Simulation summary

Q: What does r²SCAN+D3(BJ)-ATM give for the (110) surface of In6Al (space group C2/m) (9.6 Å film) (remark: doubtful: it includes the strain energy of another functional's geometry)?
A: The surface energy per unit area is 0.45 J m⁻².

Task: estimate the DFT-PBEsol result for N2 Ti1 W1 (10-10) (space group P-3m1) (9.8 Å thick).
Answer: surface energy per unit area 1.58 J m⁻²